Simulation summary

When substitutional defect Pb_Se in an unsupported 2H-WSe₂ sheet one monolayer thick is calculated with r2SCAN+rVV10 with spin–orbit coupling (remark: such values missed their lab check), the trap level E_t − E_v (0/1+) is -0.09 eV, the trap depth E_c − E_t (0/1+) is 1.50 eV, the ε(+1/0) vs. vacuum is -5.18 eV, the trap level E_t − E_v (1−/0) is 0.93 eV, the trap depth E_c − E_t (1−/0) is 0.48 eV and the ε(0/-1) vs. vacuum is -4.16 eV. We ran HSE06 on r2SCAN+rVV10 geometries on Sc-doped wurtzite AlN with Sc on 41.7% of cation sites (zero external stress, single Al₂₈Sc₂₀N₄₈ SQS cell, concerted ferroelectric switching via layered hexagonal geometry) (remark: not checked against measurements; probably an upper bound) and found that its activation barrier for ferroelectric switching is 43.9 meV per formula unit. We ran HSE06 on r2SCAN geometries on a Ga atom (bonded to 4 O; 3.05 Å from the defect) at an O vacancy holding two H (charge 0; as two H on metals; the missing O was bonded to 1 In, 1 Ga and 1 Zn; nearest metals Zn at 2.1 Å, In at 2.1 Å, Zn at 2.7 Å, Ga at 3.0 Å and Ga at 3.1 Å) in amorphous InGaZnO4 (cooled at 3 K/ps) (remark: such values missed their lab check; a learned potential made the glass) and found that its NQCC C_Q for Ga-71 is 12.9 MHz. We ran r2SCAN on HSE06 geometries on C on O's site next to Mg on Si's site in α-quartz SiO2 in P3221 (charge -1, spin 1/2, about C1 symmetry, nucleus: O with 2 Si at 1.60 to 1.65 Å, 2.83 Å from the atom with the most spin) (remark: in a test radical the isotropic part was over 25% off the all-electron value) and found that its ¹⁷O hyperfine coupling (A_xx + A_yy + A_zz)/3 is -6.00 MHz and its ¹⁷O dipolar hyperfine coupling T (A∥ = a_iso + 2T) is -1.55 MHz. We ran transition-state theory on rev-vdW-DF2//r2SCAN+rVV10 on the reaction MoCl5 → MoCl4* + Cl* at a full inhibitor layer of pivalic acid (bound by tBuCOOH + OH* → C5H9O2* + H2O; 3.6 per nm²), less one molecule per cell, on amorphous Al₂O₃ with 7.2 OH/nm² (surface cell area 1.11 nm², p = 10 Pa) (remark: not checked against measurements; a surface atom is drawn up, over an unknown barrier; from a constrained structure, not a true saddle; in the adsorbed product the ligand only bridges to the surface; one patch of a glass that a learned potential made; other bonds change too; the constraint may raise the top; the slab has a lower form; with estimated vibrations) and found that its lg(r_net / s⁻¹) per site, competing pathways excluded, T = 250 °C is -4.2, its lg(r_net / s⁻¹) per site, competing pathways excluded, T = 400 °C is -3.8 and its lg(r_net / s⁻¹) per site, competing pathways excluded, T = 550 °C is -3.8. When an ordered monolayer of the phosphonic acid C11H25O3P (R-PO(OH)2 → RPO3H* + ½ H2, R = undecyl) on clean Ru(0001) single-crystal surface (coverage 4.54 molecules nm⁻², 2 per surface cell) is calculated with rev-vdW-DF2 (remark: not checked against measurements), the SAM formation energy per molecule vs the unfunctionalized surface and gas-phase precursor (negative if exothermic) is -2.94 eV, the SAM formation energy per area vs the unfunctionalized surface and gas-phase precursor (favorable when negative) is -13.3 eV/nm² and the surface work function prior to functionalisation is 5.34 eV. We ran PBEsol ΔSCF on r2SCAN+rVV10 geometries on a C atom (in C8H13Pt; bonded to H, 2 C and Pt; one of 2 alike) of the adsorbed product of the step Pt(MeCp)Me3 → Pt(MeCp)Me2* + Me* on bare Ir(111) (coverage 0.98 per nm²) (remark: not checked against measurements; the product may have lower forms) and found that its core-level C 1s binding-energy shift (relative to C bonded to H, 2 C and Pt in gaseous Pt(MeCp)Me3, 1.43, 1.43 and 2.33 Å from its heavy neighbours, after adding the adsorbate-free surface's work function) is -0.30 eV. We ran DFT (r2SCAN) on a freestanding 1.14-nm-thick (110)-oriented thin film of WSi₂ in I4/mmm (thickness of 5 atomic planes) and found that its Fermi-level DOS per atom is 0.376 states/(eV atom). We ran r2SCAN+rVV10 on adsorbed B₂H₆ on amorphous HfO₂ at an OH coverage of 6.7 groups per nm² (molecular adsorbate, areal density 0.84 nm⁻²) (remark: not checked against measurements; one small patch, and a learned potential made the glass) and found that its E_ad (negative values indicate attraction to the surface) is -0.57 eV. We ran r2SCAN+rVV10 on a freestanding ZrO₂ membrane with (112) faces and 8 cation layers, derived from the tetragonal P42/nmc polymorph (indexed using lattice constants 3.6 × 3.6 × 5.2 Å, O-to-N exchange, 1 × (3 O out, 2 N in) per face per lateral cell of 37 Å²) (remark: not checked against measurements; it may have no barrier to the lower form; only metastable) and found that its percentage change from bulk in the separation of cation layers 1 and 2 (labelled from the surface whose vacuum level is higher) is -21.5 %, its percentage change from bulk in the separation of cation layers 2 and 3 (labelled from the surface whose vacuum level is higher) is 8.2 %, its percentage change from bulk in the separation of cation layers 3 and 4 (labelled from the surface whose vacuum level is higher) is -1.2 %, its percentage change from bulk in the separation of cation layers 4 and 5 (labelled from the surface whose vacuum level is higher) is 1.1 %, its percentage change from bulk in the separation of cation layers 5 and 6 (labelled from the surface whose vacuum level is higher) is 0.6 % and its percentage change from bulk in the separation of cation layers 6 and 7 (labelled from the surface whose vacuum level is higher) is 5.1 %. When the aqueous reaction HF + B(OH)2(NHSiH3) → SiH3(NH2) + BF(OH)2 (undissociated molecules at 1 mol/L in pure water, no explicit solvent) is calculated with LC-ωPBE-D3(BJ)/SMD//B3LYP-D4 (remark: ωB97M-V favors borates' fluorination far too much, to judge by measurements; the continuum hydrates HF too weakly), the Δ_rG(25 °C) is -37.2 kJ mol⁻¹. We ran optB88-vdW//rev-vdW-DF2 on the CH₃Cl adsorbate on Ni(111) (remark: the same calculation in rev-vdW-DF2 missed its lab check on binding energies) and found that its harmonic Gibbs free energy of adsorption at 10 Pa and 200 °C is 0.55 eV, its harmonic Gibbs free energy of adsorption at 10 Pa and 300 °C is 0.76 eV and its harmonic Gibbs free energy of adsorption at 10 Pa and 400 °C is 0.97 eV.